DFT results

zirconium platinum selenide (ZrPtSe4), two-dimensional crystal / DFT (PBEsol) (remark: doubtful: the cell and its end members may not have kept one structure) / E_mix (reference: PtSe2 and ZrSe2 sheets of the same type): 98.61 meV per atom
zirconium platinum selenide (Zr3PtSe8), two-dimensional crystal / DFT (PBEsol) (remark: doubtful: the cell and its end members may not have kept one structure) / E_mix (reference: PtSe2 and ZrSe2 sheets of the same type): 83.78 meV per atom